First-principles data

Within rev-vdW-DF2 with HSE06 band edges, interstitial Pt in zinc-blende InP (F-43m) (with the pure elements as reservoirs) (remark: a lower state may be missing; not checked against measurements) is found to have a formation energy (E_F = E_g/2) of 1.54 eV and a ground-state defect charge for E_F − E_V = E_g/2 of 0.00 e.

A Ga atom (bonded to 4 O; 3.98 Å from the defect) at an O vacancy holding one H (charge -1; as H on metal; the missing O was bonded to 1 Ga and 3 Zn; nearest metals Zn at 1.4 Å, Zn at 1.9 Å, Zn at 2.0 Å, Ga at 2.3 Å and Zn at 3.3 Å) in amorphous Ga-Zn oxide (Ga:Zn = 1:5) was studied in HSE06 on r2SCAN geometries (remark: such values missed their lab check; a learned potential made the glass; it may ionize in a larger cell; metals trap two of the electrons, and in HSE06 such forms are almost never as stable as charge +1; the sign means little, as η is near 1), where its quadrupole interaction constant C_Q of the ⁷¹Ga nucleus equals 19.2 MHz.

Within PBE0-D3(BJ)//ωB97X-D3(BJ), e + CuFCl → Cl + CuF+ + 2e (dissociative ionization, gas phase) (remark: not checked against measurements) is found to have a 0 K thermochemical threshold energy of 13.29 eV.

The reaction O-H* + Ru(tmm)(CO)3 → O-Ru(CO)3(tmm·H)* (Ru(tmm)(CO)3 = tricarbonyl(trimethylenemethane)ruthenium) at a full inhibitor layer of trimethoxy(phenyl)silane (bound by SiPh(OMe)3 + H* → SiC8H11O2* + CH4O; 2.1 per nm²), less one molecule per cell, on amorphous SiO2 with 4.1 OH per nm² (1.45 nm² cell, gas at 10 Pa) was studied in transition-state theory on r2SCAN+rVV10 (remark: not checked against measurements; from a constrained structure, not a true saddle; one patch of a glass that a learned potential made; the product can fall back, so it assumes a further step that takes 1 s; the reference layer relaxed to a lower form; the slab has a lower form; with estimated vibrations), where its log10 of the net rate per site in s⁻¹ at 150 °C, ignoring competing reactions equals -11.8, its log10 of the net rate per site in s⁻¹ at 250 °C, ignoring competing reactions equals -10.0 and its log10 of the net rate per site in s⁻¹ at 350 °C, ignoring competing reactions equals -10.2.

A Zn atom (bonded to 5 O; 3.89 Å from the defect) at interstitial H (charge -1; as H on metal; nearest metals Zn at 1.6 Å, Zn at 1.8 Å, In at 2.9 Å, Zn at 3.0 Å and In at 3.3 Å) in amorphous InGaZnO_x (In/Ga/Zn molar ratio 1/1/4) was studied in HSE06 on r2SCAN geometries (remark: such values missed their lab check; a learned potential made the glass; usually not the lowest form at this charge), where its ⁶⁷Zn quadrupolar coupling constant C_Q equals -17.9 MHz.

An ordered monolayer of the phosphonic acid C4H11O3P (R-PO(OH)2 → RPO3H* + ½ H2, R = butyl) on bare Au(111) (3.92 molecules per nm², 2 per cell) was studied in rev-vdW-DF2 (remark: this kind of calculation missed its lab check; such changes were mostly too negative; without the herringbone reconstruction), where its work function difference (coated minus uncoated) equals -1.08 eV.

the gas-phase reaction RuO4 + Si(OH)2(OSiH3)2 → RuO3(OSi(OH)(OSiH3)2)(OH) (second reactant: a molecular model of a geminal silanol; surface modeled: silica) was studied in ωB97M-V//ωB97X-D3(BJ) (remark: not checked against measurements; a species has a lower, rearranged form), where its enthalpy of reaction at 298 K equals 102.0 kJ mol⁻¹, its molar Gibbs energy change on reaction at 100 °C and a pressure of 1 bar equals 165.6 kJ mol⁻¹, its molar Gibbs energy change on reaction at 200 °C and a pressure of 1 bar equals 183.6 kJ mol⁻¹, its molar Gibbs energy change on reaction at 300 °C and a pressure of 1 bar equals 201.5 kJ mol⁻¹ and its molar Gibbs energy change on reaction at 400 °C and a pressure of 1 bar equals 219.5 kJ mol⁻¹.

Within LAK on r2SCAN geometries, an In atom (bonded to 5 O; 2.76 Å from the defect) at interstitial H (charge -1; as a hydroxyl; nearest metals In at 2.5 Å, Zn at 2.6 Å, In at 2.8 Å, Zn at 2.8 Å and Zn at 2.8 Å) in low-density amorphous structure of InGaZnO4 at 4.75 grams per cubic centimetre (remark: such values missed their lab check, which had only other elements; a learned potential made the glass; metals trap two of the electrons, and in HSE06 such forms are almost never as stable as charge +1; includes a lasting rearrangement of the glass) is found to have a ¹¹⁵In nuclear quadrupole coupling constant (C_Q) of -204 MHz.

Pentakis(dimethylamido)tantalum adsorbed on a full inhibitor layer of bis(dimethylamino)dimethylsilane (bound by SiMe2(NMe2)2 → SiC4H12N* + C2H6N*; 1.3 per nm²) on bare W(110) (1.48 nm² cell) was studied in transition-state theory on r2SCAN+rVV10 (remark: not checked against measurements; with estimated vibrations), where its log10 k_des (k_des in s⁻¹) for desorption of the intact molecule at 150 °C equals 12.1.

The reaction RuO4 → RuO4* (in which the surface's Si-N bond parts) at a full inhibitor layer of hexafluoroacetylacetone (enol) (bound by Hhfac + NH2* → C5HO2F6* + NH3; 1.7 per nm²) on non-crystalline Si3N4 with 4.3 surface NH2 and 4.3 surface NH per square nanometer (supercell area 1.16 nm², p_gas = 10 Pa) was studied in transition-state theory on HSE06-D3(BJ)//r2SCAN+rVV10 (remark: not checked against measurements; a structure isn't fully relaxed; from a constrained structure, not a true saddle; its edge-sharing tetrahedra may be unusually reactive; one patch of a glass that a learned potential made; the final products' energy is unknown; the slab has a lower form; with estimated vibrations), where its log10 of the net rate per site in s⁻¹ at 150 °C, ignoring competing reactions equals -24.3, its log10 of the net rate per site in s⁻¹ at 250 °C, ignoring competing reactions equals -19.5 and its log10 of the net rate per site in s⁻¹ at 350 °C, ignoring competing reactions equals -16.2.

GaMe3 adsorbed on hydroxylated wurtzite ZnO(10-10), with 3.0 terminal OH, 3.0 bridging OH and 3.0 H2O per nm² (adsorbed without dissociation, 0.75/nm²) was studied in RPBE-D3//r2SCAN+rVV10 (remark: not checked against measurements; a bond of the surface opens), where its adsorption energy E_ads (negative = exothermic) equals -0.93 eV.

Within ωB97M-V//r2SCAN+rVV10, the etch reaction NiCl2(s) + 2 CO(g) → NiCl2(CO)2(g) of NiCl2 (bulk) (R-3m) (remark: only r2SCAN+rVV10 has a lab check's verdict) is found to have an overall reaction energy per removed atom of 1.51 eV.